With transition-state theory on ωB97M-V//r2SCAN+rVV10, we obtain for the reaction O-H* + SiHCl3 → O-SiHCl2* + HCl on a-Al2O3 (7.2 OH/nm²) (cell footprint 1.11 nm², gas pressure set to 10 Pa) (remark: r2SCAN+rVV10 missed its lab check on sticking probabilities; one patch of a glass that a learned potential made; other bonds change too; the slab has a lower form) a log10 k_r (reverse reaction, k_r in s⁻¹) at 250 °C of 5.8 and a log10 of the reaction probability at 250 °C of 0.0.
With PBEsol ΔSCF on r2SCAN+rVV10 geometries, we obtain for a C atom (bonded to 3 C and Sn) of gaseous (tert-butyl)tris(dimethylamido)tin (Sn(tBu)(NMe2)3) (isolated molecule) a C 1s BE (vs. E_vac, one-point calibration to experiment) of 290.20 eV and a XPS chemical shift of C 1s vs. C bonded to 4 H in CH4(g) of -0.64 eV.
With r2SCAN on r2SCAN+rVV10 geometries, we obtain for a surface O atom (bonded to 2 Hf, and to Hf of the adsorbate; 0.6 Å below the adsorbate-free surface's top heavy atom) beside the adsorbed product of the step O-H* + HfCl4 → O-HfCl3* + HCl on hydroxyl-covered monoclinic HfO2(-111) with OH densities of 2.3 nm⁻² (terminal) and 2.3 nm⁻² (bridging) (surface concentration Γ = 0.76 nm⁻²) (remark: the product may have lower forms) an O Bader charge (ground state) of -1.27 e and a Q_Bader of O (final state, incl. core-hole charge) of -0.78 e.
With r2SCAN+rVV10, we obtain for Gd-doped wurtzite GaN with Gd on 8.33% of cation sites ((0001) film, -1% biaxial strain, one Ga44Gd4N48 SQS) a unit-cell volume per cation site of 23.33 Å3, a ratio of the c to the a lattice parameter of 1.641, a ū (cell-averaged internal parameter) of 0.3761 and a σ_∥ (mean in-plane stress, tensile positive) of -4.0 GPa.
Calculations on the cyclo-C(CH3)CH2CH2CHCHCH adsorption structure on Mo(110) with detailed balance with unit sticking on rev-vdW-DF2 (remark: this method missed its lab check on binding energies) yield a log10 k_des (s⁻¹) at 200 °C of -9.5, a log10 k_des (s⁻¹) at 300 °C of -4.5 and a log10 k_des (s⁻¹) at 400 °C of -1.1.
With HSE06+D3(BJ), we obtain for the H interstitial near the amorphous HfO2/monolayer WSe2 interface (0.3 Å into the monolayer WSe2 from interface 1, bonded to 1 O at charge +1, bonded to 1 Hf at charge -1) (remark: one site in one model; a metastable level; its depth differs with its charge; this method missed its lab check; includes rebonding) a vertical level above valence band of monolayer WSe2 (charge 0 to -1) of 0.34 eV, an E_relax after vertical transition (0 → -1) of 0.32 eV and a configuration coordinate displacement ΔQ for the 0/-1 transition of 14.5 amu^½ Å.
Calculations on the 10-cation-layer unsupported (112) slab of anatase TiO2 (space group I41/amd) (before adsorption) with one-shot HSE06 on r2SCAN+rVV10 orbitals and geometries (remark: this method missed its lab check; the k-mesh can miss a band edge) yield a mean bulk-based ionization potential (IP) of the top and bottom surfaces of 8.87 eV.
Calculations on CH3CH2C(O)CHCHCHC* → CH3CH2C(O)CHCCHC* + H* on Ru(0001) with optB88-vdW//rev-vdW-DF2 (remark: the same calculation in rev-vdW-DF2 missed its lab check) yield a barrier height from the adsorbed reactant to the transition state of 0.37 eV.
Calculations on a single Mo adatom on the Zn(0001) surface with transition-state theory on RPBE with r2SCAN+rVV10's prefactor (remark: the same calculation in r2SCAN+rVV10 missed its lab check on barriers; functionals disagree on its spin) yield a per-path rate constant for hopping in the lowest-barrier direction at 25 °C of 0.22 s⁻¹, a per-path rate constant for hopping in the lowest-barrier direction at 100 °C of 140 s⁻¹, a per-path rate constant for hopping in the lowest-barrier direction at 250 °C of 220000 s⁻¹ and a per-path rate constant for hopping in the lowest-barrier direction at 400 °C of 1.3e+07 s⁻¹.
Calculations on the reaction Al(N(CH3)2)2* + TaF5* → Al(N(CH3)2)2F* + TaF4* on Al-terminated Al3Ta(110) with RPBE//rev-vdW-DF2 yield an E_a relative to separately adsorbed reactants of 0.20 eV.
With transition-state theory on r2SCAN+rVV10, we obtain for the reaction H2 → H* + H* on bare CoSi2(111) with the surface stacking sequence Si/Co/Si (cell footprint 1.10 nm², gas pressure set to 10 Pa) (remark: this method missed its lab check on barriers; assumes that the H is carried off) a log10 of the net turnover frequency in s⁻¹ at 150 °C, neglecting competing reactions of 0.8, a log10 of the net turnover frequency in s⁻¹ at 250 °C, neglecting competing reactions of 1.6, a log10 of the net turnover frequency in s⁻¹ at 350 °C, neglecting competing reactions of 2.2 and a log10 of the net turnover frequency in s⁻¹ at 450 °C, neglecting competing reactions of 2.6.
Calculations on the reaction Si-CH3 + H2 → Si-H + CH4 of one molecule with one Si-CH3 bond in Si27C18O45H54 model of porous organosilicate glass (SiCOH) with two methyls for every three silicon atoms (lowest obtained in a survey of bonds of the same type) with r2SCAN+rVV10 (remark: this method missed its lab check on reaction energies; the glass is a bond-switching model) yield an E_products − E_reactants (free molecule and empty glass as reactants, byproduct removed to the gas phase) of -0.07 eV.